Relaxed structures from a DFT study of P on N's site next to a vacancy of Ga in GaN (P63mc)

They can include metastable forms and reference structures, such as a clean host or a free molecule. Learned potentials proposed many of the starting structures, and made any amorphous part.

A periodic cell (Ga77N77P, charge -3), relaxed in HSE06:
155
Lattice="11.1438 -2.7574 5.1846 -1.592 -8.2721 10.3692 6.3679 -5.5148 -10.3692" pbc="T T T"
N 7.96 -6.433 -8.42
Ga 6.36 -7.355 -7.793
N 6.36 -7.359 -5.855
N 9.567 -7.36 -5.852
N 12.732 -7.334 -5.809
N 4.791 -4.598 -5.838
Ga 6.368 -9.191 -5.197
Ga 7.962 -6.457 -5.223
Ga 4.773 -6.436 -5.198
Ga 11.139 -6.424 -5.183
N 6.373 -9.209 -3.266
N 9.549 -9.21 -3.257
N 7.962 -6.487 -3.323
N 4.769 -6.422 -3.264
N 11.148 -6.417 -3.252
N 6.363 -3.678 -3.269
N 12.721 -9.182 -3.218
N 15.916 -9.189 -3.23
N 3.191 -3.671 -3.229
Ga 4.794 -10.093 -2.577
Ga 7.96 -10.1 -2.596
Ga 11.129 -10.102 -2.571
Ga 14.315 -10.12 -2.613
Ga 6.377 -7.353 -2.571
Ga 9.542 -7.355 -2.561
Ga 15.915 -7.353 -2.596
Ga 12.715 -7.343 -2.571
Ga 4.787 -4.6 -2.587
Ga 7.965 -4.644 -2.635
N 14.328 -10.119 -0.653
N 6.15 -7.48 -0.738
N 9.775 -7.485 -0.73
N 6.367 -12.871 -0.635
N 4.759 -10.153 -0.633
N 11.166 -10.164 -0.627
N 7.96 -10.119 -0.646
N 3.133 -7.344 -0.636
N 12.791 -7.345 -0.628
N 4.713 -4.583 -0.642
N 11.221 -4.581 -0.636
N 3.176 -1.835 -0.635
P 7.967 -5.142 -0.443
Ga 4.77 -11.954 0.004
Ga 11.16 -11.971 -0.003
Ga 14.33 -11.951 -0.004
Ga 7.96 -11.934 -0.007
Ga 3.2 -9.178 -0.014
Ga 6.371 -9.155 -0.018
Ga 9.556 -9.164 -0.015
Ga 12.728 -9.187 -0.014
Ga 4.803 -6.441 -0.021
Ga 11.121 -6.443 -0.016
Ga 14.351 -6.434 0.003
Ga 3.158 -3.683 -0.006
Ga 6.335 -3.687 0.034
Ga 9.595 -3.686 0.039
Ga 1.588 -0.919 -0.003
N 7.96 -11.942 1.949
N 3.186 -9.188 1.95
N 6.363 -9.196 1.949
N 12.738 -9.192 1.949
N 9.548 -14.694 1.951
N 4.775 -11.952 1.957
N 11.152 -11.955 1.954
N 14.335 -11.944 1.953
N 9.558 -9.2 1.952
N 1.582 -6.434 1.954
N 4.762 -6.427 1.952
N 11.154 -6.427 1.956
N 3.172 -3.678 1.95
N 6.332 -3.639 2.01
N 9.587 -3.641 2.016
N 7.956 -6.43 2.281
Ga 6.372 -12.864 2.582
Ga 9.553 -12.858 2.583
Ga 12.746 -12.864 2.594
Ga 4.785 -10.103 2.581
Ga 7.959 -10.089 2.579
Ga 11.142 -10.105 2.582
Ga 14.343 -10.098 2.601
Ga 3.189 -7.346 2.584
Ga 6.382 -7.337 2.571
Ga 9.531 -7.338 2.568
Ga 12.731 -7.349 2.58
Ga 1.586 -4.597 2.588
Ga 4.774 -4.6 2.599
Ga 7.957 -4.601 2.571
Ga 11.148 -4.6 2.602
Ga 3.189 -1.842 2.578
Ga 6.364 -1.825 2.61
N 6.378 -12.873 4.526
N 9.556 -12.863 4.529
N 12.737 -12.866 4.549
N 1.627 -10.105 4.548
N 4.782 -10.116 4.537
N 7.955 -10.108 4.538
N 11.128 -10.119 4.543
N 3.18 -7.351 4.547
N 12.714 -7.352 4.541
N 1.594 -4.596 4.534
N 14.321 -15.62 4.566
N 6.322 -7.379 4.579
N 9.578 -7.377 4.576
N 4.772 -4.599 4.556
N 7.949 -4.552 4.581
N 11.143 -4.597 4.563
Ga 7.95 -6.434 5.079
Ga 12.733 -14.698 5.195
Ga 4.783 -11.955 5.166
Ga 7.966 -11.945 5.166
Ga 11.146 -11.948 5.183
Ga 3.205 -9.188 5.186
Ga 6.365 -9.196 5.193
Ga 9.546 -9.195 5.189
Ga 12.716 -9.191 5.178
Ga 1.598 -6.428 5.188
Ga 4.773 -6.436 5.199
Ga 11.132 -6.441 5.186
Ga 3.185 -3.678 5.183
Ga 6.361 -3.665 5.194
Ga 9.54 -3.674 5.183
N 12.733 -14.702 7.145
N 7.975 -11.95 7.101
N 11.151 -11.946 7.137
N 3.196 -9.194 7.143
N 9.547 -9.204 7.148
N 1.597 -6.44 7.141
N 7.953 -6.437 7.102
N 11.141 -6.436 7.141
N 6.371 -9.21 7.152
N 4.774 -6.436 7.154
Ga 9.548 -12.869 7.789
Ga 12.742 -12.863 7.778
Ga 1.601 -10.112 7.78
Ga 4.785 -10.137 7.789
Ga 7.959 -10.138 7.791
Ga 11.141 -10.112 7.783
Ga 3.188 -7.355 7.783
Ga 6.376 -7.359 7.765
Ga 9.535 -7.353 7.755
Ga 0.001 -7.349 7.778
N 4.758 -10.1 9.739
N 7.989 -10.102 9.743
N 11.157 -10.103 9.738
N 3.179 -7.355 9.735
N 6.382 -7.38 9.729
N 9.554 -7.349 9.715
Ga 11.178 -11.948 10.376
Ga 3.178 -9.189 10.369
Ga 6.376 -9.222 10.371
Ga 9.562 -9.18 10.373
N 11.159 -11.945 12.334
N 6.371 -9.188 12.331
N 9.56 -9.179 12.327
Ga 7.97 -10.097 12.982

A periodic cell (Ga77N77P, charge -2, net moment 1 μB), relaxed in HSE06:
155
Lattice="11.1438 -2.7574 5.1846 -1.592 -8.2721 10.3692 6.3679 -5.5148 -10.3692" pbc="T T T"
N 7.956 -6.433 -8.418
Ga 6.359 -7.352 -7.788
N 9.554 -7.357 -5.832
N 6.375 -7.347 -5.829
N 12.736 -7.347 -5.807
N 4.782 -4.599 -5.831
Ga 6.368 -9.187 -5.181
Ga 9.544 -9.191 -5.174
Ga 4.783 -6.433 -5.185
Ga 7.967 -6.43 -5.202
Ga 11.143 -6.431 -5.185
N 7.975 -6.426 -3.254
N 6.381 -3.668 -3.255
N 6.372 -9.177 -3.222
N 9.548 -9.195 -3.225
N 12.731 -9.192 -3.217
N 15.915 -9.194 -3.247
N 4.791 -6.426 -3.224
N 11.139 -6.445 -3.25
N 3.198 -3.681 -3.227
Ga 8.041 -4.547 -2.682
Ga 4.777 -10.12 -2.604
Ga 7.956 -10.112 -2.592
Ga 11.144 -10.114 -2.587
Ga 14.33 -10.116 -2.597
Ga 15.912 -7.36 -2.604
Ga 6.394 -7.331 -2.584
Ga 9.557 -7.348 -2.582
Ga 12.726 -7.346 -2.578
Ga 4.804 -4.583 -2.586
N 11.256 -4.691 -0.71
N 6.357 -12.87 -0.642
N 4.781 -10.103 -0.643
N 7.956 -10.112 -0.637
N 11.156 -10.126 -0.636
N 14.345 -10.121 -0.637
N 9.585 -7.422 -0.637
N 12.758 -7.389 -0.63
N 3.208 -7.342 -0.633
N 6.399 -7.336 -0.626
N 4.799 -4.573 -0.625
N 3.173 -1.834 -0.64
P 8.455 -4.305 -0.446
Ga 11.144 -11.954 -0.003
Ga 14.333 -11.966 -0.009
Ga 4.763 -11.948 -0.011
Ga 7.94 -11.945 -0.008
Ga 3.19 -9.186 -0.003
Ga 6.369 -9.183 -0.006
Ga 9.57 -9.221 0.001
Ga 12.751 -9.206 -0.001
Ga 4.807 -6.413 0.011
Ga 11.148 -6.42 -0.014
Ga 14.326 -6.432 -0.007
Ga 3.186 -3.672 -0.001
Ga 1.575 -0.925 -0.009
Ga 8.034 -6.485 0.072
Ga 6.355 -3.586 0.073
N 4.772 -11.95 1.949
N 7.956 -11.946 1.946
N 11.147 -11.949 1.95
N 6.359 -9.196 1.947
N 9.54 -14.702 1.951
N 14.333 -11.946 1.953
N 3.183 -9.191 1.951
N 9.562 -9.202 1.954
N 12.749 -9.199 1.958
N 7.951 -6.483 2.024
N 11.149 -6.453 1.954
N 1.596 -6.433 1.955
N 4.775 -6.433 1.966
N 3.171 -3.678 1.956
N 6.319 -3.663 2.025
N 9.514 -3.699 2.125
Ga 6.364 -12.867 2.579
Ga 9.556 -12.866 2.575
Ga 12.742 -12.876 2.583
Ga 4.771 -10.114 2.585
Ga 7.961 -10.101 2.575
Ga 11.155 -10.115 2.589
Ga 14.344 -10.11 2.594
Ga 3.182 -7.355 2.595
Ga 6.358 -7.366 2.617
Ga 9.567 -7.361 2.611
Ga 12.74 -7.351 2.585
Ga 1.583 -4.597 2.598
Ga 4.756 -4.595 2.62
Ga 7.953 -4.6 2.602
Ga 11.098 -4.591 2.555
Ga 3.179 -1.838 2.587
Ga 6.365 -1.825 2.611
N 6.378 -12.861 4.528
N 9.572 -12.872 4.514
N 12.745 -12.861 4.54
N 4.779 -10.109 4.534
N 7.966 -10.089 4.515
N 11.157 -10.108 4.539
N 3.181 -7.351 4.55
N 12.744 -7.356 4.547
N 14.319 -15.606 4.557
N 1.613 -10.107 4.554
N 6.355 -7.36 4.565
N 9.559 -7.355 4.562
N 1.591 -4.597 4.552
N 4.761 -4.6 4.571
N 7.927 -4.615 4.587
N 11.151 -4.611 4.557
Ga 7.99 -11.931 5.128
Ga 9.542 -3.681 5.135
Ga 12.739 -14.7 5.191
Ga 4.778 -11.945 5.166
Ga 11.153 -11.948 5.178
Ga 3.184 -9.193 5.187
Ga 6.368 -9.199 5.186
Ga 9.561 -9.192 5.185
Ga 12.747 -9.191 5.186
Ga 1.574 -6.444 5.184
Ga 4.769 -6.439 5.2
Ga 7.955 -6.443 5.198
Ga 11.149 -6.433 5.19
Ga 6.36 -3.677 5.198
N 8.027 -11.912 7.03
N 12.73 -14.702 7.146
N 11.161 -11.943 7.115
N 3.179 -9.19 7.14
N 6.357 -9.196 7.12
N 9.568 -9.187 7.121
N 1.581 -6.436 7.14
N 4.772 -6.439 7.149
N 11.141 -6.437 7.147
N 7.959 -6.447 7.153
Ga 9.555 -12.862 7.793
Ga 12.727 -12.864 7.79
Ga 1.578 -10.108 7.767
Ga 4.778 -10.108 7.785
Ga 7.968 -10.116 7.796
Ga 11.139 -10.118 7.776
Ga -0.021 -7.365 7.763
Ga 3.175 -7.354 7.777
Ga 6.368 -7.371 7.79
Ga 9.552 -7.369 7.793
N 11.142 -10.116 9.727
N 4.728 -10.046 9.731
N 7.937 -9.977 9.662
N 3.164 -7.331 9.73
N 6.353 -7.332 9.736
N 9.572 -7.346 9.743
Ga 11.088 -11.971 10.354
Ga 3.158 -9.164 10.366
Ga 6.383 -9.207 10.354
Ga 9.508 -9.237 10.355
N 11.135 -11.956 12.32
N 6.353 -9.187 12.322
N 9.543 -9.193 12.322
Ga 7.942 -10.154 12.925

A periodic cell (Ga77N77P, charge -1), relaxed in HSE06:
155
Lattice="11.1438 -2.7574 5.1846 -1.592 -8.2721 10.3692 6.3679 -5.5148 -10.3692" pbc="T T T"
N 7.968 -6.437 -8.415
Ga 6.365 -7.349 -7.784
N 9.558 -7.36 -5.832
N 6.371 -7.335 -5.828
N 12.738 -7.348 -5.806
N 4.765 -4.576 -5.818
Ga 6.371 -9.175 -5.181
Ga 4.78 -6.419 -5.181
Ga 7.969 -6.428 -5.208
Ga 11.142 -6.431 -5.189
N 7.984 -6.431 -3.263
N 6.376 -9.175 -3.221
N 9.55 -9.207 -3.236
N 12.728 -9.183 -3.215
N 15.919 -9.186 -3.234
N 4.797 -6.421 -3.219
N 11.131 -6.428 -3.234
N 3.209 -3.684 -3.216
N 6.419 -3.679 -3.227
Ga 8.087 -4.563 -2.67
Ga 4.777 -10.11 -2.601
Ga 7.956 -10.119 -2.596
Ga 11.144 -10.119 -2.589
Ga 14.33 -10.104 -2.594
Ga 9.551 -7.371 -2.591
Ga 15.914 -7.351 -2.596
Ga 6.401 -7.329 -2.589
Ga 12.723 -7.341 -2.588
Ga 4.829 -4.582 -2.579
N 10.756 -4.604 -0.656
N 6.358 -12.88 -0.643
N 4.784 -10.094 -0.639
N 7.953 -10.131 -0.64
N 11.164 -10.137 -0.639
N 14.331 -10.086 -0.634
N 9.59 -7.483 -0.647
N 3.224 -7.332 -0.629
N 6.434 -7.316 -0.627
N 12.71 -7.326 -0.629
N 4.908 -4.563 -0.615
N 3.191 -1.839 -0.645
P 8.836 -4.355 -0.463
Ga 7.946 -11.964 -0.01
Ga 11.155 -11.963 -0.003
Ga 4.767 -11.945 -0.011
Ga 14.33 -11.937 -0.007
Ga 9.568 -9.265 0.006
Ga 3.19 -9.181 0.003
Ga 6.379 -9.179 -0.007
Ga 12.732 -9.183 0
Ga 11.081 -6.454 0.007
Ga 4.832 -6.413 0.013
Ga 14.306 -6.423 0.01
Ga 3.238 -3.675 -0.002
Ga 1.591 -0.932 0
Ga 8.082 -6.494 0.063
Ga 6.481 -3.558 0.086
N 9.558 -14.714 1.947
N 7.96 -11.953 1.944
N 4.77 -11.948 1.948
N 6.352 -9.196 1.945
N 11.153 -11.953 1.95
N 14.333 -11.936 1.956
N 3.162 -9.194 1.962
N 9.564 -9.211 1.957
N 12.747 -9.192 1.958
N 7.961 -6.483 2.014
N 11.15 -6.451 1.959
N 1.589 -6.439 1.958
N 4.779 -6.437 1.964
N 3.194 -3.685 1.952
N 6.374 -3.673 2.007
N 9.541 -3.705 2.094
Ga 6.362 -12.869 2.573
Ga 9.562 -12.873 2.569
Ga 12.748 -12.873 2.589
Ga 4.76 -10.114 2.587
Ga 7.955 -10.105 2.567
Ga 11.158 -10.122 2.595
Ga 14.347 -10.101 2.596
Ga 3.18 -7.353 2.595
Ga 6.365 -7.366 2.612
Ga 9.566 -7.373 2.618
Ga 12.748 -7.353 2.595
Ga 1.595 -4.598 2.595
Ga 4.784 -4.599 2.605
Ga 7.991 -4.608 2.613
Ga 11.095 -4.6 2.604
Ga 3.192 -1.843 2.586
Ga 6.386 -1.823 2.612
N 6.367 -12.859 4.521
N 9.566 -12.874 4.513
N 4.732 -10.106 4.541
N 7.951 -10.077 4.504
N 11.158 -10.112 4.549
N 3.164 -7.356 4.548
N 1.587 -4.602 4.549
N 14.324 -15.609 4.557
N 12.741 -12.855 4.552
N 6.356 -7.355 4.558
N 9.571 -7.352 4.562
N 12.778 -7.354 4.553
N 4.771 -4.601 4.557
N 7.941 -4.612 4.588
N 11.159 -4.615 4.578
Ga 7.977 -11.92 5.095
Ga 12.744 -14.7 5.191
Ga 11.14 -11.952 5.187
Ga 4.78 -11.944 5.18
Ga 3.119 -9.194 5.182
Ga 6.345 -9.192 5.175
Ga 9.555 -9.189 5.179
Ga 12.755 -9.192 5.189
Ga 1.561 -6.447 5.183
Ga 4.764 -6.442 5.192
Ga 7.96 -6.442 5.198
Ga 11.167 -6.44 5.2
Ga 3.18 -3.685 5.185
Ga 6.366 -3.679 5.196
Ga 9.551 -3.676 5.156
N 8.011 -11.874 6.99
N 3.17 -9.201 7.134
N 6.353 -9.18 7.11
N 9.565 -9.17 7.113
N 1.577 -6.446 7.137
N 4.769 -6.44 7.142
N 12.726 -14.699 7.151
N 11.115 -11.955 7.153
N 7.96 -6.434 7.152
N 11.153 -6.434 7.15
Ga 9.481 -12.847 7.744
Ga 12.702 -12.864 7.791
Ga 1.571 -10.109 7.765
Ga 4.787 -10.106 7.77
Ga 7.964 -10.082 7.778
Ga 11.124 -10.106 7.773
Ga -0.029 -7.36 7.768
Ga 3.176 -7.359 7.772
Ga 6.369 -7.359 7.784
Ga 9.555 -7.351 7.79
N 12.609 -12.851 9.748
N 4.78 -10.059 9.721
N 11.105 -10.113 9.726
N 7.958 -9.996 9.654
N 3.179 -7.348 9.727
N 6.369 -7.329 9.731
N 9.568 -7.317 9.74
Ga 10.947 -11.926 10.382
Ga 3.184 -9.181 10.362
Ga 6.42 -9.194 10.35
Ga 9.495 -9.192 10.353
N 11.106 -11.964 12.318
N 6.37 -9.185 12.32
N 9.543 -9.183 12.32
Ga 7.954 -10.159 12.926

A periodic cell (Ga77N77P, net moment 1 μB), relaxed in HSE06:
155
Lattice="11.1438 -2.7574 5.1846 -1.592 -8.2721 10.3692 6.3679 -5.5148 -10.3692" pbc="T T T"
N 7.957 -6.429 -8.418
Ga 6.37 -7.345 -7.774
N 12.735 -7.357 -5.839
N 6.377 -7.337 -5.818
N 9.548 -7.343 -5.815
N 4.785 -4.596 -5.821
Ga 6.378 -9.174 -5.18
Ga 9.556 -9.185 -5.187
Ga 4.779 -6.431 -5.18
Ga 7.963 -6.407 -5.158
Ga 11.147 -6.435 -5.185
N 6.357 -9.203 -3.229
N 9.564 -9.206 -3.234
N 12.743 -9.195 -3.243
N 15.921 -9.191 -3.241
N 7.961 -6.576 -3.225
N 4.763 -6.439 -3.225
N 11.159 -6.441 -3.23
N 3.16 -3.676 -3.23
N 6.21 -3.585 -3.246
Ga 4.77 -10.117 -2.59
Ga 7.96 -10.103 -2.594
Ga 11.154 -10.116 -2.597
Ga 14.332 -10.108 -2.596
Ga 6.341 -7.364 -2.572
Ga 9.581 -7.367 -2.576
Ga 12.749 -7.36 -2.596
Ga 15.923 -7.356 -2.591
Ga 4.741 -4.613 -2.575
P 7.959 -4.617 -1.458
N 6.364 -12.867 -0.638
N 4.761 -10.13 -0.637
N 7.957 -10.115 -0.638
N 11.159 -10.125 -0.642
N 14.334 -10.107 -0.641
N 3.172 -7.359 -0.637
N 6.326 -7.407 -0.628
N 9.593 -7.408 -0.631
N 12.749 -7.358 -0.642
N 4.713 -4.603 -0.63
N 11.208 -4.604 -0.633
N 3.174 -1.833 -0.637
Ga 7.96 -6.525 -0.063
Ga 6.287 -3.625 -0.067
Ga 4.765 -11.962 -0.003
Ga 11.149 -11.954 0.001
Ga 7.952 -11.947 0.003
Ga 14.333 -11.943 -0.001
Ga 6.352 -9.227 0.007
Ga 9.565 -9.228 0.005
Ga 12.741 -9.194 -0.001
Ga 4.763 -6.442 0.005
Ga 11.156 -6.444 0.001
Ga 14.337 -6.435 0.002
Ga 3.144 -3.668 0.008
Ga 1.58 -0.917 -0.005
N 7.956 -6.436 1.9
N 11.137 -6.436 1.95
N 6.369 -3.677 1.893
N 9.546 -3.68 1.89
N 9.544 -14.703 1.958
N 4.776 -11.952 1.954
N 7.958 -11.951 1.958
N 11.141 -11.953 1.956
N 14.324 -11.952 1.954
N 3.194 -9.191 1.954
N 6.369 -9.2 1.959
N 9.55 -9.201 1.957
N 12.729 -9.194 1.954
N 1.595 -6.429 1.955
N 4.773 -6.434 1.953
N 3.178 -3.668 1.958
Ga 7.958 -4.599 2.541
Ga 6.367 -12.867 2.594
Ga 9.55 -12.866 2.6
Ga 12.733 -12.869 2.594
Ga 4.778 -10.115 2.598
Ga 7.96 -10.115 2.6
Ga 11.142 -10.115 2.597
Ga 14.317 -10.116 2.595
Ga 3.183 -7.353 2.593
Ga 6.366 -7.355 2.574
Ga 9.545 -7.356 2.573
Ga 12.722 -7.356 2.593
Ga 1.588 -4.591 2.594
Ga 4.775 -4.593 2.572
Ga 11.141 -4.595 2.569
Ga 3.177 -1.832 2.6
Ga 6.366 -1.839 2.573
N 14.322 -15.636 4.528
N 12.732 -12.872 4.546
N 1.617 -10.113 4.546
N 11.14 -10.113 4.549
N 6.37 -7.35 4.531
N 9.542 -7.351 4.529
N 12.713 -7.354 4.546
N 3.189 -7.35 4.545
N 1.595 -4.587 4.546
N 4.78 -4.589 4.528
N 7.958 -4.596 4.506
N 11.135 -4.592 4.527
N 6.371 -12.862 4.555
N 9.55 -12.868 4.552
N 4.786 -10.112 4.551
N 7.96 -10.112 4.552
Ga 12.735 -14.711 5.174
Ga 4.792 -11.954 5.197
Ga 7.949 -11.954 5.197
Ga 11.142 -11.95 5.189
Ga 14.323 -11.954 5.186
Ga 3.199 -9.188 5.189
Ga 6.373 -9.187 5.183
Ga 9.55 -9.188 5.183
Ga 12.729 -9.192 5.187
Ga 1.601 -6.425 5.183
Ga 4.78 -6.429 5.172
Ga 7.957 -6.429 5.169
Ga 11.128 -6.429 5.175
Ga 6.372 -3.678 5.169
Ga 9.544 -3.681 5.171
N 12.744 -14.709 7.131
N 8.122 -11.856 7.121
N 11.171 -11.948 7.141
N 3.174 -9.17 7.14
N 6.371 -9.177 7.138
N 9.566 -9.167 7.136
N 1.589 -6.426 7.136
N 4.78 -6.433 7.128
N 7.963 -6.426 7.126
N 11.147 -6.42 7.131
Ga 9.59 -12.887 7.792
Ga 12.753 -12.871 7.777
Ga 1.594 -10.109 7.777
Ga 4.778 -10.07 7.792
Ga 7.964 -10.069 7.79
Ga 11.146 -10.107 7.774
Ga 0.003 -7.349 7.777
Ga 3.181 -7.337 7.774
Ga 6.372 -7.34 7.772
Ga 9.559 -7.335 7.773
N 11.155 -10.103 9.73
N 4.752 -10.048 9.737
N 7.988 -10.049 9.734
N 3.177 -7.334 9.73
N 6.375 -7.345 9.727
N 9.565 -7.328 9.727
Ga 8.043 -11.898 10.3
Ga 11.185 -11.94 10.373
Ga 3.157 -9.162 10.376
Ga 6.371 -9.178 10.372
Ga 9.581 -9.158 10.372
N 11.147 -11.944 12.324
N 6.366 -9.19 12.32
N 9.553 -9.194 12.322
Ga 7.957 -10.115 12.94

A periodic cell (Ga77N77P, net moment 1 μB), relaxed in HSE06:
155
Lattice="11.1438 -2.7574 5.1846 -1.592 -8.2721 10.3692 6.3679 -5.5148 -10.3692" pbc="T T T"
N 7.96 -6.443 -8.426
Ga 6.364 -7.354 -7.786
N 4.734 -4.603 -5.851
N 6.352 -7.35 -5.836
N 12.725 -7.355 -5.833
N 9.545 -7.343 -5.825
Ga 6.368 -9.184 -5.19
Ga 9.559 -9.178 -5.188
Ga 4.754 -6.438 -5.198
Ga 7.942 -6.424 -5.187
Ga 11.135 -6.43 -5.183
N 4.75 -6.446 -3.252
N 6.294 -3.669 -3.307
N 6.367 -9.19 -3.241
N 9.55 -9.168 -3.228
N 12.73 -9.183 -3.244
N 15.912 -9.198 -3.245
N 7.927 -6.418 -3.243
N 11.122 -6.409 -3.209
N 3.154 -3.675 -3.246
Ga 4.78 -10.09 -2.585
Ga 7.962 -10.097 -2.594
Ga 11.136 -10.1 -2.596
Ga 14.315 -10.11 -2.601
Ga 15.901 -7.358 -2.611
Ga 6.349 -7.349 -2.596
Ga 9.508 -7.319 -2.586
Ga 12.713 -7.344 -2.599
Ga 4.744 -4.607 -2.615
Ga 7.859 -4.568 -2.513
N 6.309 -7.409 -0.655
N 4.715 -4.634 -0.672
N 6.379 -12.869 -0.631
N 4.758 -10.127 -0.637
N 7.96 -10.117 -0.64
N 11.119 -10.1 -0.639
N 14.295 -10.112 -0.647
N 3.147 -7.373 -0.647
N 9.462 -7.259 -0.629
N 12.674 -7.311 -0.64
N 3.196 -1.85 -0.642
N 11.062 -4.441 -0.541
Ga 6.492 -3.945 -0.118
Ga 4.776 -11.957 -0.006
Ga 7.983 -11.959 -0.001
Ga 11.147 -11.959 -0.007
Ga 14.317 -11.956 0
Ga 6.357 -9.208 -0.002
Ga 12.706 -9.174 -0.005
Ga 9.517 -9.143 -0.006
Ga 4.746 -6.458 -0.02
Ga 11.07 -6.402 0.017
Ga 14.299 -6.43 -0.007
Ga 7.799 -6.28 0.001
Ga 3.184 -3.69 -0.007
Ga 1.609 -0.924 -0.007
N 9.646 -3.623 1.8
N 9.562 -14.72 1.946
N 4.763 -11.956 1.945
N 11.142 -11.954 1.948
N 9.545 -9.189 1.949
N 12.716 -9.188 1.948
N 4.769 -6.445 1.944
N 3.191 -3.681 1.949
N 6.396 -3.691 1.911
N 7.963 -11.954 1.951
N 14.319 -11.955 1.951
N 3.168 -9.195 1.95
N 6.362 -9.2 1.952
N 7.959 -6.451 1.99
N 1.586 -6.434 1.951
N 11.128 -6.42 1.958
Ga 7.973 -4.602 2.533
Ga 6.363 -12.873 2.575
Ga 9.552 -12.881 2.584
Ga 12.729 -12.872 2.589
Ga 4.767 -10.111 2.58
Ga 7.954 -10.113 2.589
Ga 11.13 -10.115 2.589
Ga 14.309 -10.113 2.585
Ga 3.181 -7.354 2.588
Ga 6.359 -7.361 2.596
Ga 9.54 -7.359 2.6
Ga 12.721 -7.353 2.591
Ga 1.598 -4.593 2.588
Ga 4.797 -4.601 2.564
Ga 11.191 -4.589 2.582
Ga 6.371 -1.868 2.569
Ga 3.188 -1.844 2.586
N 14.326 -15.635 4.524
N 6.348 -12.867 4.522
N 9.539 -12.871 4.542
N 12.717 -12.876 4.545
N 1.576 -10.104 4.543
N 4.769 -10.105 4.53
N 7.951 -10.116 4.546
N 3.191 -7.353 4.546
N 12.718 -7.355 4.543
N 1.598 -4.583 4.544
N 4.78 -4.595 4.534
N 7.98 -4.587 4.503
N 11.147 -4.591 4.526
N 11.125 -10.117 4.55
N 6.363 -7.361 4.557
N 9.551 -7.363 4.558
Ga 4.744 -11.953 5.143
Ga 12.725 -14.714 5.17
Ga 7.935 -11.959 5.175
Ga 11.125 -11.954 5.189
Ga 14.311 -11.959 5.18
Ga 3.187 -9.193 5.184
Ga 6.364 -9.202 5.191
Ga 9.536 -9.201 5.197
Ga 12.719 -9.194 5.179
Ga 1.622 -6.413 5.189
Ga 4.78 -6.431 5.184
Ga 7.958 -6.431 5.164
Ga 11.138 -6.436 5.181
Ga 6.374 -3.678 5.163
Ga 9.555 -3.68 5.176
N 12.718 -14.707 7.126
N 7.923 -11.964 7.129
N 3.197 -9.192 7.139
N 1.611 -6.424 7.143
N 4.782 -6.431 7.143
N 7.954 -6.433 7.128
N 11.141 -6.437 7.136
N 11.117 -11.951 7.16
N 6.379 -9.213 7.162
N 9.534 -9.205 7.166
Ga 12.723 -12.87 7.771
Ga 9.503 -12.842 7.777
Ga 7.955 -10.159 7.788
Ga 1.614 -10.118 7.778
Ga 4.777 -10.148 7.776
Ga 11.146 -10.104 7.781
Ga 3.197 -7.359 7.781
Ga 6.37 -7.365 7.773
Ga 9.544 -7.353 7.77
Ga 0.027 -7.337 7.794
N 4.823 -10.234 9.728
N 11.178 -10.086 9.736
N 3.203 -7.392 9.734
N 6.38 -7.41 9.733
N 9.545 -7.358 9.728
N 8.06 -10.255 9.836
P 7.988 -11.937 10.381
Ga 11.18 -11.899 10.395
Ga 3.227 -9.257 10.362
Ga 6.362 -9.263 10.378
Ga 9.61 -9.175 10.397
N 11.177 -11.932 12.335
N 6.379 -9.202 12.322
N 9.583 -9.171 12.336
Ga 7.989 -10.074 12.949
